Simulation summary

compound  system  method  remark  result
amorphous SiO2 film surface with an areal OH density of 4.1/nm²  reaction O-H* + MoOCl4 → O-MoOCl3* + HCl at a full inhibitor layer of bis(dimethylamino)dimethylsilane (bound by SiMe2(NMe2)2 + H* → SiC4H12N* + C2H7N; 2.1 per nm²), less one molecule per cell,, 1.45 nm² surface unit cell, gas-phase pressure of 10 Pa  transition-state theory on r2SCAN+rVV10  not checked against measurements; one patch of a glass that a learned potential made; the adsorbed precursor is ionized, so this holds only at about one per cell; the reference layer relaxed to a lower form; the slab has a lower form; with estimated vibrations  base-10 logarithm of the per-site net rate in s⁻¹ at 250 °C, assuming no competing reactions -1.1; base-10 logarithm of the per-site net rate in s⁻¹ at 400 °C, assuming no competing reactions -0.8; base-10 logarithm of the per-site net rate in s⁻¹ at 550 °C, assuming no competing reactions -0.6
amorphous Si3N4 with 4.3 NH2 and 4.3 NH per nm², carrying the product of Ru(dmbd)(CO)3 → Ru(dmbd)(CO)2* + CO  reaction Ru(dmbd)(CO)2* + H2 → RuH(CO)2(dmbd·H)*, 1.16 nm² surface unit cell, gas-phase pressure of 10 Pa  transition-state theory on HSE06-D3(BJ)//r2SCAN+rVV10  not checked against measurements; a higher saddle may lie on the way; its edge-sharing tetrahedra may be unusually reactive; one patch of a glass that a learned potential made; the product can fall back, so it assumes a further step that takes 1 s; the slab has a lower form  base-10 logarithm of the per-site net rate in s⁻¹ at 150 °C, assuming no competing reactions -12.1; base-10 logarithm of the per-site net rate in s⁻¹ at 250 °C, assuming no competing reactions -11.8; base-10 logarithm of the per-site net rate in s⁻¹ at 350 °C, assuming no competing reactions -11.6; base-10 logarithm of the per-site net rate in s⁻¹ at 450 °C, assuming no competing reactions -11.5
bare (0001) face of ruthenium  reaction C6H17N2Si* + NH3 → SiMe2(NMe2)2 + NH2* at a full inhibitor layer of bis(dimethylamino)dimethylsilane (bound by SiMe2(NMe2)2 → SiC6H17N2* + ½ H2; 1.9 per nm²), 1.57 nm² surface unit cell, gas-phase pressure of 10 Pa  transition-state theory on rev-vdW-DF2//r2SCAN+rVV10  r2SCAN+rVV10 missed its lab check on layers' densities and losses; the loss may only thin the layer; the reference surface relaxed to a lower form  base-10 logarithm of the per-site net rate in s⁻¹ at 150 °C, assuming no competing reactions -6.0; base-10 logarithm of the per-site net rate in s⁻¹ at 250 °C, assuming no competing reactions -4.6; base-10 logarithm of the per-site net rate in s⁻¹ at 350 °C, assuming no competing reactions -3.7; base-10 logarithm of the per-site net rate in s⁻¹ at 450 °C, assuming no competing reactions -2.9
bare (110) face of molybdenum  reaction [O]* + MoCl5 → Cl* + [O]MoCl4 at a full inhibitor layer of CF3COOH (bound by CF3COOH → C2OF3* + O* + ½ H2; 3.9 per nm²), 1.54 nm² surface unit cell, gas-phase pressure of 10 Pa  transition-state theory on rev-vdW-DF2//r2SCAN+rVV10  not checked against measurements; with estimated vibrations  base-10 logarithm of the per-site net rate in s⁻¹ at 250 °C, assuming no competing reactions -2.7; base-10 logarithm of the per-site net rate in s⁻¹ at 400 °C, assuming no competing reactions -2.3; base-10 logarithm of the per-site net rate in s⁻¹ at 550 °C, assuming no competing reactions -2.1